First-principles data

Task: estimate the PET-OMat-S (machine-learned potential) result for rhombohedral VCrCSi (R3m) (remark: without LO-TO splitting).
Answer: top optical phonon 710 cm⁻¹

Task: estimate the DFT (LDA) result for cubic SnSe₂ (tin selenide) (Fd3̄m) (using the SnS₂ cell parameters) (remark: without LO-TO splitting).
Answer: top optical phonon 242 cm⁻¹